First-principles data

monoclinic ZrO₂ (space group #14), titanium-scandium pair (Ti_Zr–Sc_Zr), charge 0, spin 1/2, about C1 symmetry, nucleus: Sc with 7 O at 2.12 to 2.34 Å, part of the defect, 2.19 Å from the atom with the most spin; PBEsol on HSE06 geometries (remark: transition-metal guests' couplings missed their lab check; a lower, rearranged state exists); Fermi contact hyperfine coupling of ⁴⁵Sc -8.87 MHz; (A∥ − a_iso)/2 for the ⁴⁵Sc nucleus 0.37 MHz